Computed values

CuYS$_2$(11-20) (P3m1, no. 156), 3.9 Å film by GGA-PBEsol => γ$_{surf}$ 0.64 J m⁻²
HfFe2Ge (Fm-3m), (110) surface, 8.4 Å film by r2SCAN meta-GGA (remark: doubtful) => γ$_{surf}$ 1.90 J m⁻²
AlW$_2$V$_3$(110) (P4/mmm, no. 123), 8.8 Å film by r2SCAN+D3(BJ) => γ$_{surf}$ 3.23 J m⁻²
Ru$_5$Mo$_3$(11-20) (P-6m2, no. 187), 4.1 Å film by r2SCAN meta-GGA => γ$_{surf}$ 2.86 J m⁻²
wurtzite-derived Mg$_2$SbN$_3$(100) (Cmc2$_1$, no. 36), 15.4 Å film by SevenNet-0 (machine-learned potential) => γ$_{surf}$ 1.17 J m⁻²
ordered In$_{0.4}$Al$_{0.6}$N(100) (C2, no. 5), 10.9 Å film by PET-OMat-S (machine-learned potential) => γ$_{surf}$ 2.43 J m⁻²
BiZrHf(001) (Pnma, no. 62), 14.2 Å film by SevenNet-l3i5 (machine-learned potential) => γ$_{surf}$ 0.99 J m⁻²
TaPd (P4/nmm), (100) surface, 4.9 Å film by r2SCAN+SOC => γ$_{surf}$ 2.67 J m⁻²
Cu$_3$Ag$_2$(110) (P4/mmm, no. 123), 7.9 Å film by WC (remark: doubtful: it includes the strain energy of another functional's geometry) => γ$_{surf}$ 1.48 J m⁻²
NbZrHf$_2$N$_4$(100) (I-4m2, no. 119), 9.0 Å film by HSEsol (remark: doubtful: it includes the strain energy of another functional's geometry) => γ$_{surf}$ 1.77 J m⁻²
AlGa$_2$Pd$_4$Ca(10-10) (R-3m, no. 166), 5.0 Å film by r2SCAN meta-GGA => γ$_{surf}$ 1.10 J m⁻²
HgZnSeTe (P3m1), (11-20) surface, 6.4 Å film by GGA-PBEsol => γ$_{surf}$ 0.19 J m⁻²
Mo3RuCo2Si3 (P3m1), (11-20) surface, 3.9 Å film by HSE06 hybrid DFT (remark: doubtful: it includes the strain energy of another functional's geometry) => γ$_{surf}$ 2.19 J m⁻²
ZnCd$_2$SeTe$_2$(010) (Cm, no. 8), 8.8 Å film by MACE-MPA-0 (machine-learned potential) => γ$_{surf}$ 0.19 J m⁻²
Cu$_2$NiCo(11-20) (R-3m, no. 166), 6.2 Å film by optB88-vdW (remark: doubtful: it includes the strain energy of another functional's geometry) => γ$_{surf}$ 2.35 J m⁻²
ordered Hg$_{0.6}$Zn$_{0.4}$Te(100) (C2, no. 5), 10.0 Å film by r2SCAN meta-GGA => γ$_{surf}$ 0.42 J m⁻²